Calculated properties

We ran MPB, on r²SCAN+rVV10 on AgMgGaSe$_{3}$ (C222, orthorhombic) (gap: own, wavelength: 1550, height: 310) and found that its least pitch of two waveguides at 1550 nm is 1474 nm.